Simulation summary

According to r2SCAN meta-GGA, Mg3TiAg4 (P4/mmm) has a density of states within about 0.2 eV of the Fermi energy of 0.571 states/eV per atom.